Simulation summary

Compound  Space group  System  Theory  Remark  Result
BaCuGe3  -  (100) film, about 9 Å thick (on the ordered crystal's own axes), with Pt for the outermost Cu  HSE06  doubtful: this k-mesh is coarse for a metal  work function 3.87 eV
(11-20) AcTlSe2 surface  No. 166  slab thickness = 6.8 Å  PBEsol  -  electron affinity 3.07 eV
MgYPd  No. 62  -  HSE06  -  theoretical band gap 0.00 eV
Zr2V3Cr  No. 166  Ta_V center, sublattice concentration 1/12  PBEsol  -  substitution energy 0.11 eV